Ge4SOSeTe (Pm) was studied in r²SCAN, where its me* equals 0.77 m_e.

In2Al3As4Sb (R3m) was studied in LDA (remark: doubtful: the gap is so narrow that the bands may be inverted), where its me* equals 0.04 m_e.

zinc-blende AlP was studied in GLLB-SC, where its me* equals 0.33 m_e.

A sheet of CdPb3O4 (P4mm) (2 layers) was studied in r²SCAN+rVV10, where its me* equals 0.46 m_e.

Within optB88-vdW, W2SSe3 (C2/m) (remark: doubtful) is found to have a me* of 0.55 m_e.

Within PBE, lakargiite (CaZrO3) is found to have a me* of 0.85 m_e.

Within GLLB-SC, gamma-GaSe (R3m) is found to have a me* of 0.15 m_e. Experimentally, GaSe (phase not stated) has an electron mass of 0.5 m_e (in the basal plane).

3R-WS2 (R3m) was studied in r²SCAN+D3(BJ), where its me* equals 0.56 m_e.